First-principles data

Calculations on 4-atom Sn nanocluster on adsorbate-free beta-Mo2N(001) (lowest total energy among the structures sampled, no cluster-surface reaction) with RPBE (remark: the same calculation in r2SCAN+rVV10 missed its lab check) yield an average adatom–adatom binding energy per atom of the cluster, isolated-adatom reference (positive = attractive) of -0.08 eV, a detachment energy of one atom to an isolated adatom of 0.01 eV, a cluster binding energy per atom with respect to atoms in vacuum (> 0 if bound) of 3.43 eV and an E_2 + E_2 − E_N (adsorbed clusters, N the total number of atoms) of 0.72 eV.

With RPBE, we obtain for a supported Ir_4 cluster on bare NiAl(110) (lowest total energy among the structures sampled, no cluster-surface reaction) (remark: the same calculation in r2SCAN+rVV10 missed its lab check; a larger cell may hold a lower, longer shape; rests on an intact structure that is metastable against reacting with the surface) an average adatom–adatom binding energy per atom of the cluster, isolated-adatom reference (positive = attractive) of 0.47 eV, a detachment energy of one atom to an isolated adatom of 0.57 eV, an excess energy per atom relative to the bulk metal of 1.11 eV, a cluster binding energy per atom with respect to atoms in vacuum (> 0 if bound) of 5.42 eV and an E_2 + E_2 − E_N (adsorbed clusters, N the total number of atoms) of 1.06 eV.